Computed values

Within optB88-vdW on rev-vdW-DF2 geometries, an ordered monolayer of the phosphonic acid C11H25O4P (R-PO(OH)2 → RPO3H* + H*, R = 11-hydroxyundecyl, H* on a surface anion) on bare (10-10)-oriented AlN surface (packing density 3.24 molecules/nm², 1 per supercell) (remark: this kind of calculation missed its lab check; such changes were mostly too negative; protons moved, so the layer isn't quite the equation's product) is found to have a work function shift ΔΦ on coating (vacuum-level step, excluding band bending) of 1.26 eV.
An ordered monolayer of the alkyne C6H10 (R-C≡CH → RCC* + ½ H2, R = butyl) on bare (111)-oriented iridium surface (packing density 3.93 molecules/nm², 1 per supercell) was studied in r2SCAN+rVV10 on rev-vdW-DF2 geometries (remark: this kind of calculation missed its lab check; such changes were mostly too negative), where its change in work function after coating (Δφ) equals -1.89 eV.
An ordered monolayer of the phosphonic acid C10H6F17O3P (R-PO(OH)2 → RPO3H* + H*, R = 1H,1H,2H,2H-perfluorodecyl, H* on a surface anion) on bare tetragonal SrTiO3(001), TiO2-ended (2.2 molecules per nm², 2 per cell) was studied in rev-vdW-DF2 (remark: this kind of calculation missed its lab check; such changes were mostly too negative), where its work function shift ΔΦ on coating (vacuum-level step, excluding band bending) equals -0.02 eV.
An ordered monolayer of the carboxylic acid C7H6O2 (R-COOH → RCOO* + ½ H2, R = phenyl) on bare (0001)-oriented rhenium surface (packing density 4.36 molecules/nm², 2 per supercell) was studied in BEEF-vdW on rev-vdW-DF2 geometries (remark: this kind of calculation missed its lab check; such changes were mostly too negative; a ring has leant over, and binds through its carbons), where its change in work function after coating (Δφ) equals -1.33 eV.
Within r2SCAN+rVV10 on rev-vdW-DF2 geometries, an ordered monolayer of the sulfonic acid C10H5F17O3S (R-SO3H → RSO3* + H*, R = 1H,1H,2H,2H-perfluorodecyl, H* on a surface anion) on bare rutile SnO2(110) (packing density 2.33 molecules/nm², 1 per supercell) (remark: this kind of calculation missed its lab check; sensitive to the slab's thickness; such changes were mostly too negative) is found to have a work function shift ΔΦ on coating (vacuum-level step, excluding band bending) of -0.90 eV.
An ordered monolayer of the thiol C6H6S (R-SH → RS* + H*, R = phenyl, H* on a surface anion) on bare rutile GeO2(110) (packing density 4.2 molecules/nm², 3 per supercell) was studied in r2SCAN+rVV10 on rev-vdW-DF2 geometries (remark: this kind of calculation missed its lab check; sensitive to the slab's thickness; such changes were mostly too negative; not every molecule is bonded to the surface; protons moved, so the layer isn't quite the equation's product), where its work function shift ΔΦ on coating (vacuum-level step, excluding band bending) equals -1.47 eV.
Within r2SCAN+rVV10 on rev-vdW-DF2 geometries, an ordered monolayer of the carboxylic acid C11H5F17O2 (R-COOH → RCOO* + ½ H2, R = 1H,1H,2H,2H-perfluorodecyl) on bare (111)-oriented rhodium surface (packing density 3.22 molecules/nm², 2 per supercell) (remark: this kind of calculation missed its lab check; such changes were mostly too negative) is found to have a change in work function after coating (Δφ) of 0.51 eV.
Within rev-vdW-DF2, an ordered monolayer of the sulfonic acid C10H5F17O3S (R-SO3H → RSO3* + H*, R = 1H,1H,2H,2H-perfluorodecyl, H* on a surface anion) on pristine (101) face of TiO2 in the anatase structure (packing density 2.58 molecules/nm², 1 per supercell) (remark: this kind of calculation missed its lab check; such changes were mostly too negative) is found to have a work function shift ΔΦ on coating (vacuum-level step, excluding band bending) of 0.06 eV.